Computed values

According to PBE+D3(BJ), Ti2S3Te (space group P3m1) (-1% biaxial strain in the (0001) plane) has an electronic density of states near the Fermi level (within about 0.2 eV) of 0.671 states/eV per atom, a strain energy per atom of 2.327 meV atom⁻¹ and an average in-plane stress (σxx + σyy)/2 (tensile > 0) of -1.542 GPa. At the PET-OMat-S (machine-learned potential) level, Fe2Co3Ni3 (space group Pmmm, No. 47) (remark: without LO-TO splitting) shows a highest-frequency Γ mode without LO–TO splitting of 276 1/cm. According to DFT (PBEsol), Sc3In2N5 (space group I4/mmm) (-3% biaxial strain in the (001) plane, other dimensions held) has a lowest zone-center optical phonon frequency (negative if imaginary) of -131.0 1/cm. According to r2SCAN meta-GGA, LiSrNb2O6 (space group Cmmm, No. 65) has a mean atomic volume of 12.4 Å³ per atom. Measurements on Bi2O3 (phase not stated) find a band gap of 2.8 eV (n-type electrode). At the revTPSS level, bismuth(III) oxide (space group Fd-3m, No. 227) shows a calculated band gap of 2.63 eV. According to PET-OMat-S (machine-learned potential), Mn2NiHgAl4 (space group Pmmm, No. 47) has a G_Hill of 47.09 GPa, a VRH Young's modulus of 124.6 GPa, a Poisson's ratio (Voigt–Reuss–Hill average) of 0.323, a longitudinal wave speed cL in a polycrystal of 5.104 km s⁻¹, a polycrystalline shear wave velocity of 2.611 km s⁻¹ and a θD from the mean sound velocity of 358.4 K. According to optB88-vdW, TaPtS4 (space group C2/m, No. 12) (at 1 GPa) has an electronic density of states near the Fermi level (within about 0.2 eV) of 0.571 states/eV per atom. According to PET-OMat-S (machine-learned potential), InGaAsSb (space group R3m, No. 160) (-1% strain applied along the [0001] axis) has a strain energy per atom of 0.701 meV atom⁻¹ and an applied uniaxial stress (σ > 0 for tension) of -0.748 GPa.